Calculations on a surface Al atom (bonded to 8 Al, and to F of the adsorbate; 0.2 Å above the adsorbate-free surface's top heavy atom; one of 2 alike) beside the adsorbed product of the step MoF6 → MoF5* + F* on pristine Al(111) (adsorption density 0.91 nm⁻²) with r2SCAN+rVV10 (remark: the product may have lower forms) yield a minimum Al–Al bond length of 2.76 Å, a longest Al–Al bond length of 2.96 Å and a d(Al–F_ads) of 1.83 Å.